Simulation summary

Rh(111) (clean surface), O atom (bonded to H and C, and to Rh of the surface) of intact adsorbed tBuOH, coverage 1.01 × 10¹⁴ cm⁻² / PBEsol ΔSCF on r2SCAN+rVV10 geometries (remark: its lab check passed, but had no case like this) / O 1s core-level binding energy relative to E_F (calibrated against one experimental peak) 532.56 eV
α-cristobalite SiO2(101) with 4.9 single silanols per nm², surface O atom (bonded to H and Si, and to W of the adsorbate; donating an H bond to O; 0.2 Å below the adsorbate-free surface's top heavy atom) beside intact adsorbed WCl5, coverage 0.61 per nm² / r2SCAN ΔSCF on r2SCAN+rVV10 geometries (remark: its lab check passed, but had no case like this) / O 1s core-level binding energy (CLBE, from the surface's pre-adsorption vacuum level, aligned to one measured peak) 539.17 eV / O 1s CLS relative to the substrate component 1.19 eV / O 1s initial-state shift vs. the substrate line 1.41 eV / O 1s core-level shift from the substrate line (final-state part only) -0.22 eV